Calculations on C8H6Se2 (P21/c) with HSE06+D3 yield a theoretical smallest direct gap of 3.351 eV and a hole mass (harmonic mean over directions) of 2.813 m_e.
With LDA, we obtain for monoclinic Pt4MgGa5 (#8) (+2% uniaxial strain along [001]) a density of states within about 0.2 eV of the Fermi level of 0.272 states/eV per atom.